First-principles data

Calculations on an O atom (bonded to 2 In and 2 Zn; 2.90 Å from the defect) at an O vacancy holding two H (charge 0; as two H on metals; the missing O was bonded to 2 In and 2 Zn; nearest metals In at 2.0 Å, Zn at 2.1 Å, Zn at 2.2 Å, In at 2.9 Å and Ga at 3.1 Å) in a-InGaZnO (In:Ga:Zn = 1:1:4) with DFT (r2SCAN) (remark: such values missed their lab check; a learned potential made the glass) yield a ¹⁷O quadrupolar coupling constant C_Q of -3.66 MHz and an EFG asymmetry parameter η of 0.74. Calculations on Zr on Al's site in OsAl (Pm-3m) (rich limits set by the pure elements or spontaneous vacancies, ignoring other compounds) with DFT (r2SCAN) (remark: not checked against measurements) yield a defect formation energy of dissolved Zr, Os-rich chemical potentials, bulk Zr reference of -0.97 eV and a defect formation energy of dissolved Zr, Al-rich chemical potentials, bulk Zr reference of -0.08 eV. Calculations on a neutral Ge atom on Si's site in H-saturated 3C-SiC(001) (2×1) surface (1.52 nm² cell) with ωB97M-V//r2SCAN+rVV10 (remark: r2SCAN+rVV10 missed its lab check) yield a ΔE_seg (L9 → L1, surface layer), <0 favourable of -0.67 eV, a segregation energy to the 3rd atomic layer from the 9th, between the dimer rows (negative = energetically favored) of -0.03 eV and a ΔE_seg (L9 → L3, sub-dimer-row site), <0 favourable of 0.02 eV. With r2SCAN ΔSCF, we obtain for a Ga atom (neighbours O at 1.82, 1.85, 1.86 and 1.86 Å; nearest metal Ga at 2.94 Å; 3.04 Å from the defect) at interstitial H (charge +1; as a hydroxyl; nearest metals Zn at 2.4 Å, Zn at 2.5 Å, Ga at 2.6 Å, Zn at 2.7 Å and Ga at 3.0 Å) in amorphous Ga-Zn oxide (Ga:Zn = 2:1) (remark: not checked against measurements; a learned potential made the glass; includes a lasting rearrangement of the glass; without the cell's charged background, about 0.2 eV higher per unit of positive charge) a Ga 2p XPS binding energy shift vs. the mean over Ga atoms in the defect-free film of -0.22 eV.